DFT results

At the DFT-r2SCAN level, interstitial H in a-InGaZnO₄ cooled at a rate of 270 K ps⁻¹ (168-atom supercell, sample 8, EF at the CBM, referenced to ½H₂) (remark: a learned potential made the glass; not checked against measurements) shows a formation energy at the most stable site (charge +1) of -1.14 eV and a formation energy at the most stable site (charge -1, counting only the hydride at -1) of 0.85 eV.